Computed values

[transition-state theory on r2SCAN+rVV10] pristine Ru(0001), reaction Ru(EtCp)(NC4H4) → C11H12NRu* + H* (by C-H scission; Ru(EtCp)(NC4H4) = (ethylcyclopentadienyl)(pyrrolyl)ruthenium) at a full inhibitor layer of aniline (bound by aniline → C6H6N* + ½ H2; 1.9 per nm²), 1.57 nm² supercell, gas pressure 10 Pa (remark: not checked against measurements; a spectator ligand has slipped on or left its metal; assumes that the H is carried off; no path to this product was searched; the inhibitors move aside, over an unknown barrier; with estimated vibrations): log10 of the net rate per site in s⁻¹, ignoring competing reactions (150 °C) = 4.0, log10 of the net rate per site in s⁻¹, ignoring competing reactions (250 °C) = 4.2, log10 of the net rate per site in s⁻¹, ignoring competing reactions (350 °C) = 4.1
[transition-state theory on rev-vdW-DF2//r2SCAN+rVV10] amorphous SiO₂ with 4.1 OH/nm², reaction O-H* + SiH2I2 → O-SiHI2* + H2, 1.45 nm² supercell, gas pressure 10 Pa (remark: this method missed its lab check on sticking probabilities; one patch of a glass that a learned potential made; the slab has a lower form; with estimated vibrations): log10 of the net rate per site in s⁻¹, ignoring competing reactions (150 °C) = -9.3, log10 of the net rate per site in s⁻¹, ignoring competing reactions (250 °C) = -7.8, log10 of the net rate per site in s⁻¹, ignoring competing reactions (350 °C) = -6.7, log10 of the net rate per site in s⁻¹, ignoring competing reactions (450 °C) = -5.9
[transition-state theory on r2SCAN+rVV10] amorphous Al₂O₃ with 7.2 OH/nm², reaction O-H* + AlMe2(OiPr) → O-AlMe(OiPr)* + CH4 (AlMe2(OiPr) = isopropoxodimethylaluminium) at a full inhibitor layer of (dimethylamino)trimethylsilane (bound by SiMe3(NMe2) + H* → SiC3H9* + C2H7N; 2.7 per nm²), less one molecule per cell,, 1.11 nm² supercell, gas pressure 10 Pa (remark: not checked against measurements; one patch of a glass that a learned potential made; the slab has a lower form; with estimated vibrations): log10 of the net rate per site in s⁻¹, ignoring competing reactions (150 °C) = 4.4, log10 of the net rate per site in s⁻¹, ignoring competing reactions (250 °C) = 4.3, log10 of the net rate per site in s⁻¹, ignoring competing reactions (350 °C) = 4.3
[transition-state theory on rev-vdW-DF2//r2SCAN+rVV10] pristine W(110), reaction Hf(NMe2)4 → C8H23HfN4* + H* (by C-H scission; Hf(NMe2)4 = tetrakis(dimethylamido)hafnium) at a full inhibitor layer of methanesulfonic acid (bound by MeSO3H → CH3SO3* + ½ H2; 6.1 per nm²), less one molecule per cell,, 1.48 nm² supercell, gas pressure 10 Pa (remark: not checked against measurements; a lower path may exist; a product has no bond to the surface, and might desorb; an unconfirmed saddle; assumes that the H is carried off; its electronic state is in doubt; the inhibitors move aside, over an unknown barrier; with estimated vibrations): log10 of the net rate per site in s⁻¹, ignoring competing reactions (150 °C) = -19.1, log10 of the net rate per site in s⁻¹, ignoring competing reactions (250 °C) = -16.8, log10 of the net rate per site in s⁻¹, ignoring competing reactions (350 °C) = -15.2
[transition-state theory on HSE06-D3(BJ)//r2SCAN+rVV10] amorphous Si3N4 with 4.3 NH2 and 4.3 NH per nm², reaction Ru(cymene)(chd) → Ru(cymene)* + chd (Ru(cymene)(chd) = (1,3-cyclohexadiene)(p-cymene)ruthenium), 1.16 nm² cell, gas at 10 Pa (remark: r2SCAN+rVV10 missed its lab check on sticking probabilities; a lower path may exist; its edge-sharing tetrahedra may be unusually reactive; one patch of a glass that a learned potential made; the slab has a lower form; with estimated vibrations): log10 of the net rate per site in s⁻¹, ignoring competing reactions (150 °C) = -26.7, log10 of the net rate per site in s⁻¹, ignoring competing reactions (250 °C) = -21.6, log10 of the net rate per site in s⁻¹, ignoring competing reactions (350 °C) = -18.2, log10 of the net rate per site in s⁻¹, ignoring competing reactions (450 °C) = -15.7
[transition-state theory on optB88-vdW//r2SCAN+rVV10] bare TiN(100), reaction RuO4 → RuO3* + O* at a full inhibitor layer of butanethiol (bound by BuSH → C4H9S* + ½ H2; 5.6 per nm²), 1.78 nm² cell, gas at 10 Pa (remark: not checked against measurements; a surface atom is drawn up, over an unknown barrier; from a constrained structure, not a true saddle; other bonds change too; the inhibitors move aside, over an unknown barrier; the reference layer relaxed to a lower form; the top may be a constrained point on the way into the layer; with estimated vibrations): log10 of the net rate per site in s⁻¹, ignoring competing reactions (150 °C) = -11.1, log10 of the net rate per site in s⁻¹, ignoring competing reactions (250 °C) = -8.8, log10 of the net rate per site in s⁻¹, ignoring competing reactions (350 °C) = -7.3
[transition-state theory on ωB97M-V//r2SCAN+rVV10] amorphous HfO₂ with 6.7 OH/nm², reaction Hf(NMe2)4 → HfC8H24N4(H)* (in which the surface's O-H bond parts, with what it took from the surface in brackets; Hf(NMe2)4 = tetrakis(dimethylamido)hafnium) at a full inhibitor layer of iodoethane (bound by EtI → C2H5* + I*; 1.7 per nm²), less one molecule per cell,, 1.19 nm² supercell, gas pressure 10 Pa (remark: not checked against measurements; one patch of a glass that a learned potential made; the product can fall back, so it assumes a further step that takes 1 s; with estimated vibrations): log10 of the net rate per site in s⁻¹, ignoring competing reactions (150 °C) = 4.1, log10 of the net rate per site in s⁻¹, ignoring competing reactions (250 °C) = 2.0, log10 of the net rate per site in s⁻¹, ignoring competing reactions (350 °C) = -1.6
[transition-state theory on rev-vdW-DF2//r2SCAN+rVV10] pristine Cu(111), reaction HfCp(NMe2)3 → C11H22HfN3* + H* (by C-H scission; HfCp(NMe2)3 = (cyclopentadienyl)tris(dimethylamido)hafnium) at a full inhibitor layer of HCOOH (bound by HCOOH → CHO2* + ½ H2; 6.7 per nm²), less one molecule per cell,, 1.48 nm² supercell, gas pressure 10 Pa (remark: not checked against measurements; assumes that the H is carried off; with estimated vibrations): log10 of the net rate per site in s⁻¹, ignoring competing reactions (150 °C) = 3.8, log10 of the net rate per site in s⁻¹, ignoring competing reactions (250 °C) = 2.7, log10 of the net rate per site in s⁻¹, ignoring competing reactions (350 °C) = 1.9